crystal & space group & system & functional & remark & result \\
\hline
tetragonal ordered MoGe$_{0.5}$Si$_{1.5}$ & P4/mmm, no. 123 & - & hybrid DFT (HSE06) & - & mean atomic volume 13.6 Å³/atom \\
trigonal Mn$_{2}$O$_{6}$Zr & P-31m, no. 162 & under an applied pressure of 2.5 GPa & hybrid DFT (HSE06) & not the ground state & lattice parameter a 4.823 Å; c-axis lattice parameter 4.535 Å; ρ$_{calc}$ 5.400 g cm⁻³; mean distance to the closest neighbouring atom 1.897 Å; minimum first-shell distance around Mn 1.871 Å; largest Mn–ligand distance in the first coordination shell 1.871 Å \\